DFT results

According to r2SCAN, NaSiB3 (space group R-3m) has a ρ_calc of 2.35 g/cc, a decomposition energy (negative if stable) of -65 meV per atom and an energy of cohesion of 5.02 eV/atom. At the r2SCAN+U level, MnVO4 (space group No. 109) shows a calculated bandgap energy of 0.14 eV. At the r2SCAN level, K4Cu3MnF12 (space group P42/mmc) (remark: the magnetic order is undecided) shows a magnetic moment per atom of 0.15 μB/atom. According to r2SCAN+U, LiBe2MoO4 (space group R-3m) has a largest local moment of 1.72 μ_B and a spontaneous magnetization of 0.49 T. According to r2SCAN, Ba2CoF6 (space group No. 225) has a largest local moment of 2.57 μ_B, a spontaneous magnetization of 0.00 T and a ferromagnetic stabilization energy relative to the lowest competing magnetic order of -1 meV per magnetic atom. According to PBE, Cr2PtAu (space group No. 65) has a volume of 15.1 Å³ per atom. At the r2SCAN level, NiSeO3 (space group No. 62) shows a calculated minimum direct energy gap of 2.60 eV. According to r2SCAN, Li4Ir3SnC (space group No. 143) has a ρ_calc of 9.64 g/cc, an energy of cohesion of 4.47 eV/atom and a N(EF) of 0.34 per eV per atom. At the r2SCAN+U level, CrP2O6 (space group C2) shows a ΔHf of -2.30 eV/atom. At the HSE06 level, LiTl3Br6 (space group No. 164) shows a calculated bandgap energy of 2.14 eV. According to r2SCAN+rVV10, Na5CuO2Se (space group P4/mmm) has a magnetic moment per atom of 0.00 μB/atom. At the r2SCAN level, NaSr2LaTe4 (space group No. 10) shows a ρ_calc of 4.87 g/cc, a decomposition energy (negative if stable) of 25 meV per atom and an energy of cohesion of 4.04 eV/atom.